DFT results

According to r2SCAN, Sc2Al (space group P63/mmc) has a crystallographic density Dx of 3.04 g cm⁻³, a decomposition energy (negative if stable) of -19 meV atom⁻¹, an E_coh of 4.25 eV atom⁻¹ and a DOS at the Fermi level of 0.90 per eV per atom.
According to r2SCAN, Sn3WO6 (space group R3) has a crystallographic density Dx of 6.53 g cm⁻³ and an E_coh of 5.17 eV atom⁻¹.
At the r2SCAN level, the (100) face of Nd2Pt3Sn5 (space group Cmc21) shows a workfunction of 4.0 eV.
At the HSE06 level, MgZrO3 (space group R3c) shows a calculated smallest direct gap of 6.53 eV, a crystallographic density Dx of 4.75 g cm⁻³ and a decomposition energy (negative if stable) of 42 meV atom⁻¹.